First-principles data

1. monoclinic Y3ScS6 [No. 8]: r2SCAN+D3(BJ) calculated band gap 2.23 eV
2. rhombohedral Hg3S2Se [No. 160]: SevenNet-0 (machine-learned potential) formation enthalpy -0.15 eV per atom
3. tetragonal AlHfTaO6 [No. 102]: r2SCAN meta-GGA average electron effective mass 1.08 m₀
4. TiO2 [Pna21], +2% uniaxial strain along [010], other dimensions held: PET-OMAD-S (machine-learned potential) energy difference ΔE with respect to the unstrained lattice 3.233 meV atom⁻¹, σ_uniaxial (tensile > 0) 2.132 GPa
5. CaHgF4 [P4/mmm]: SOGGA enthalpy of mixing ΔH_mix from the Fm-3m end members CaF2 and HgF2 1.364 meV atom⁻¹
6. arsenopyrite iron arsenide sulfide: DFT (PBEsol) θD from the mean sound velocity 611.8 K
7. Rb2GaH5 [I4mm]: DFT (PBEsol) calculated Eg (direct) 1.432 eV
8. tetragonal Mg2ZnO3 [No. 139], uniaxially strained by +2.4% along [110]: AM05 energy difference ΔE with respect to the unstrained lattice 3.408 meV atom⁻¹, σ_uniaxial (tensile > 0) 4.724 GPa
9. Sc2InN [C2/m]: HSE06 hybrid DFT calculated band gap 0.00 eV
10. rhombohedral Mg2AlGa3O8 [No. 166], shear strain of +3% between the [11-20] and [1-100] directions: HSE06 hybrid DFT calculated Eg (direct) 5.361 eV, energy difference ΔE with respect to the unstrained lattice 2.942 meV atom⁻¹, shearing stress 3.104 GPa
11. MoSi2-type Au2Al, uniaxially strained by -0.8% along [110]: OFR2 density of electronic states g(E) within roughly 0.2 eV on either side of the Fermi level 0.234 states/eV per atom, ⟨vF⟩ 11.68 10⁵ m/s, energy difference ΔE with respect to the unstrained lattice 0.332 meV atom⁻¹, σ_uniaxial (tensile > 0) -0.868 GPa
12. rhombohedral Pd2CuSn4 [No. 166], shear strain of +3.6% between the [0001] and [1-100] directions: PET-OMAD-S (machine-learned potential) (remark: without LO-TO splitting) top zone-centre optical mode 223 1/cm
13. hexagonal TiNbSnC [No. 186]: PET-MAD-S 1.6 (machine-learned potential) cell volume per atom 15.4 Å³/atom
14. monoclinic CaMg5Se6 [No. 12], -1% equibiaxial strain in (100): r2SCAN meta-GGA total (electronic + ionic) dielectric constant 16.5
15. hexagonal cobalt cyanamide [No. 194]: MACE-MPA-0 (machine-learned potential) (remark: without LO-TO splitting) top zone-centre optical mode 1917 1/cm
16. rhombohedral CsInBr2 [No. 166], +2.25% equibiaxial strain in (0001): mBEEF energy difference ΔE with respect to the unstrained lattice 2.157 meV atom⁻¹, average in-plane normal stress (+ tensile, − compressive) 0.375 GPa
17. orthorhombic niobium disilicide [No. 63], +2.4% biaxial strain parallel to (001), zero out-of-plane strain: r2SCAN meta-GGA mean nearest-neighbour distance 2.549 Å, d_min(Nb–first shell) 2.670 Å, distance from niobium to the furthest atom in its first coordination sphere 3.060 Å
18. HfTiNbAu [P4mm]: mBEEF density of electronic states g(E) within roughly 0.2 eV on either side of the Fermi level 0.987 states/eV per atom, ⟨vF⟩ 3.742 10⁵ m/s
19. AgBiSeF2 [Cmcm]: r2SCAN+D3(BJ) calculated band gap 2.26 eV
20. tetragonal HfPd2Mn [No. 139]: DFT (PBEsol) magnetic moment per atom 0.86 Bohr magnetons per atom
21. monoclinic PbZnCd2Se2Te2 [No. 8]: PET-OMAD-S (machine-learned potential) bulk elastic modulus 35 GPa
22. rhombohedral HfSi3C4 [No. 160]: HSE06 hybrid DFT (remark: without LO-TO splitting) top zone-centre optical mode 904 1/cm
23. tetragonal aluminium arsenide [No. 136]: HSE06 hybrid DFT (remark: doubtful: it includes the strain energy of another functional's geometry) formation enthalpy -0.57 eV per atom; vs lab value: AlAs (F-43m): formation enthalpy -27.8 kcal/mol (298 K)
24. BeCu2SiTe4 [I-42m]: r2SCAN+rVV10 formation enthalpy -0.17 eV per atom
25. orthorhombic TiVGe [No. 25]: DFT (PBEsol) frequency of the lowest Γ-point optical mode (negative values denote imaginary frequencies) 103.0 1/cm, electron-phonon coupling strength λ 0.268, electron mean free path at 300 K 5.775 nm
26. CoCuAl2 [P4/mmm]: DFT (PBEsol) frequency of the lowest Γ-point optical mode (negative values denote imaginary frequencies) 105.4 1/cm, phonon-limited basal-plane resistivity at 300 K 11.44 μΩ-cm, phonon-limited electrical resistivity ρc at 300 K 16.96 μΩ-cm, electron-phonon coupling strength λ 0.336, electron mean free path at 300 K 9.083 nm
27. tetragonal Zr3Sc3Ru2Rh4 [No. 139]: MACE-MPA-0 (machine-learned potential) formation enthalpy -0.85 eV per atom
28. monoclinic Y6SbAs3Se2 [No. 5]: r2SCAN meta-GGA average distance from Sb to its 6 nearest neighbors 3.006 Å, average distance from As to its 6 nearest neighbors 2.897 Å
29. tetragonal LaTiPt2Al [No. 119], lattice parameters set to SrTiPt2Al values: HSE06 hybrid DFT density of electronic states g(E) within roughly 0.2 eV on either side of the Fermi level 0.798 states/eV per atom
30. tetragonal PbSiGe6 [No. 82]: optB86b-vdW calculated band gap 0.00 eV
31. orthorhombic BaTl2S4 [No. 66]: r2SCAN meta-GGA formation enthalpy -0.93 eV per atom
32. CdZnSSe [P3m1]: MS-B86bl cell volume per atom 24.6 Å³/atom